Simulation summary

bismuth telluroiodide (P6₃mc), free-standing 2D crystal, 1L by rVV10 (remark: doubtful) → conduction band minimum below the vacuum level 4.18 eV
MnP-type chromium phosphide, (1 0 0) face, 10.6 Å thick layer by PBEsol (remark: doubtful) → E_vac − EF 4.98 eV
GaAlO3 (R3c), In substituting for Ga, 1 in 8 by WC (remark: doubtful: it includes the strain energy of another functional's geometry) → energy of substitution 1.32 eV
Cu2Sb-type diiron arsenide, (1 0 0) face, 7.3 Å thick layer by LDA → magnetization M 1.52 μB/atom
Br₃ClH₈Li₄O₄ (Pm), substitutional Ni impurity at the Li site (site 3 of 3), 25% Ni doping by PBEsol → net spin magnetization integrated over the cell 1 μ_B, maximum site-projected spin moment 0.893 μ_B
Al₂GaInO₆ (R3), neutral Ga vacancy, simulation box of 40 atoms by PBE → average outward relaxation of the first-neighbor shell around the defect 0.197 Å, largest host-atom relaxation distance 0.455 Å
WMoTe4 (Pmmn), sheet, 1 layer by optB88-vdW → formation energy per atom -0.04 eV per atom
LaLiSb₂ (P4/nmm), substitutional Ca impurity at the La site, 1-in-8 replacement by PBEsol → energy of substitution 1.23 eV
Hf₂O₆PbSr (I4̄2m), (1 0 0) face, 8.6 Å thick layer by PBEsol → conduction band minimum below the vacuum level 2.80 eV
zincblende zinc sulfide, (1 1 0) face, 5.7 Å thick layer by r2SCAN → γ_surf 0.59 J/m2
In₄NSb₃ (P4̄3m) by r2SCAN → density of states N(E) averaged over approximately EF ± 0.4 eV 0.360 states/eV per atom
Al₄Ga₃P₇ (R3m), substitutional Sn impurity at the P site (site 4 of 7), 3.57% Sn doping by LDA (remark: doubtful: the moment doesn't fit the electron count, so bands are partly filled on this k-mesh) → calculated largest gap near EF 0.363 eV, calculated gap between the highest occupied and lowest unoccupied levels 0.000 eV